PET-OMat-S (machine-learned potential) run on GaAl2P2As [P3m1] finished: enthalpy of formation = -0.52 eV atom⁻¹
GGA-PBE run on PtPdSe2S2, isolated sheet, +0.5% uniaxial strain along a shortest lattice vector finished: theoretical band gap Eg = 1.27 eV